B2 MgTl: theory against experiment

### Formation energy
| source | value | notes |
|---|---|---|
| WC | -0.085 eV/atom | calculated |
| r²SCAN+rVV10 | -0.038 eV/atom | calculated |
| PET-MAD-S 1.6 (machine-learned potential) | -0.048 eV/atom | calculated |
| r²SCAN | -0.033 eV/atom | calculated |
| LDA | -0.118 eV/atom | calculated |
| GGA-PBEsol | -0.086 eV/atom | calculated |
| PET-OMAD-S (machine-learned potential) | -0.086 eV/atom | calculated |
| GGA-PBE | -0.038 eV/atom | calculated |
| lab | -12 kcal/mol, or -0.26 eV/atom | formation enthalpy, 298 K |

### Lattice constant a
| source | value | notes |
|---|---|---|
| GGA-PBEsol | 3.616 Å | calculated |
| lab | 3.628 Å | CsCl type |
| lab | 3.635 Å | CsCl type (B2) |